Computed values

crystal & functional & d(Al_ads–Cu_surf), shortest [Å] & nearest-neighbour distance from adsorbate Al to surface Al [Å] & d(Cl_ads–Al_surf), shortest [Å] & d(I_ads–Al_surf), shortest [Å] & Al–C bond length in the adsorbate [Å] & C–H bond length in the adsorbate [Å] \\
\hline
Al(CH3)ClI on Al/Cu-terminated θ-CuAl2(101) & rev-vdW-DF2 & 2.37 & 3.11 & 2.33 & 2.96 & 1.96 & 1.10 \\